Simulation summary

Crystal  Symmetry  System  Theory  Remark  Result
BaRhPdSb2  -  (100) film, about 9 Å thick (on the ordered crystal's own axes), with Ir for the outermost Rh  r2SCAN  -  electron work function 3.86 eV
CaPd4In2 (100)  P4_2/mnm, no. 136  7.8 Å film  TASK  doubtful  electronic DOS in a window of about ±0.2 eV centered on the Fermi energy 0.422 states/eV per atom
Mg5In2Ga (100)  I4/mmm, no. 139  11.1 Å film  r2SCAN  doubtful  electronic DOS in a window of about ±0.2 eV centered on the Fermi energy 0.436 states/eV per atom
LuScO3  Pnma  (100) surface, 11.3 Å film  HSE12  -  IP 7.12 eV
RaSrCdSb2  Cmc2_1, no. 36  -  WC  -  calculated smallest direct gap 0.419 eV
La3Pt4Zn4  C2/m, no. 12  nickel on the zinc site, 1 in 12  HSE06  -  substitution energy E_sub 0.82 eV
MgZr2Pt2  P4/mbm, no. 127  neutral platinum-on-zirconium antisite, 30-atom cell, from the pure elements  rev-vdW-DF2  doubtful: it includes the strain energy of another functional's geometry  energy of formation 1.38 eV
Zr3S5Se  P1, no. 1  iodine on the selenium site, 1 in 4  HSE06+D3(BJ)  -  calculated widest DOS gap near the Fermi level EF 1.606 eV; calculated ε(lowest unoccupied) − ε(highest occupied) 0.000 eV
AuCu2Zn  I4/mmm, no. 139  -  PET-MAD-S 1.6 (machine-learned potential)  -  compression modulus 127 GPa
MnPt3Sb8  R-3, no. 148  -  GAM  not the ground state; doubtful: it includes the strain energy of another functional's geometry  formation energy per atom -0.07 eV per atom
Ni2B (dinickel boride)  Pnma, no. 62  neutral nickel vacancy (15-fold site), 24-atom cell, Ni-rich  PBEsol  -  energy of formation 1.83 eV
Ba2Hf3O8  C2/m, no. 12  -  AM05  doubtful  electron effective mass 0.75 m_e
HfZrCN  I-4m2, no. 119  -  HSE06  -  electronic DOS in a window of about ±0.4 eV centered on the Fermi energy 0.199 states/eV per atom
Sr2Cu4GeAs3  P-4m2, no. 115  neutral copper vacancy (site 3 of 3), 30-atom cell  r2SCAN  -  electronic DOS in a window of about ±0.4 eV centered on the Fermi energy 0.330 states/eV per atom
Ba6PtAs2  C2/m, no. 12  -  PBEsol  -  calculated band gap 0.00 eV
HfTiCrSi2  Cmmm, no. 65  -  HSE06  -  volume 14.9 Å^3/atom